## Zr6WPt [I4/mmm], at 3 GPa
r2SCAN meta-GGA results
(V − V_0)/V_0: -2.431 %

## Ag2MgSiS4 [I-42m], under 2 GPa
r2SCAN meta-GGA results
(V − V_0)/V_0: -2.882 %

## Rh4Pt3Ir [R-3m], under 1.5 GPa
r2SCAN meta-GGA results
(V − V_0)/V_0: -0.511 %

## Sr3Zn3BiAs2H3 [R3], at 2.5 GPa
HSE06 hybrid DFT results
(V − V_0)/V_0: -4.839 %

## Al6As5Sb [P-4m2], under 1 GPa
r2SCAN meta-GGA results
(V − V_0)/V_0: -1.336 %

## Hg3Cd4S6Se [R3m], under 2 GPa
r2SCAN meta-GGA results
(V − V_0)/V_0: -3.128 %

## C5P4 [R3c], under 1 GPa
r2SCAN+D3(BJ) results
(V − V_0)/V_0: -10.24 %

## PtCoSi4 [P4/mmm], under 12 GPa
r2SCAN meta-GGA results
(V − V_0)/V_0: -5.759 %

## 1T-HfS2 [P-3m1], at 8 GPa
HSE06+D3 results
(V − V_0)/V_0: -15.48 %

## SO2 [Aea2], at 1 GPa
HSE06+D3 results
remark: doubtful: two programs disagree under rVV10
(V − V_0)/V_0: -9.905 %

## SrBaS2O8 [R-3], under 5 GPa
HSE06 hybrid DFT results
(V − V_0)/V_0: -8.668 %

## zinc orthosilicate phase II, under 3 GPa
r2SCAN meta-GGA results
(V − V_0)/V_0: -1.926 %

## Al2InP3 [P3m1], under 1 GPa
r2SCAN meta-GGA results
(V − V_0)/V_0: -1.176 %

## CuPdSrGe2 [I-4m2], under 12 GPa
r2SCAN meta-GGA results
(V − V_0)/V_0: -10.39 %

## FeCr3Mo2 [R-3m], under 8 GPa
r2SCAN meta-GGA results
(V − V_0)/V_0: -2.650 %

## Al3Ga2N5 [R3m], under 2 GPa
r2SCAN meta-GGA results
(V − V_0)/V_0: -0.957 %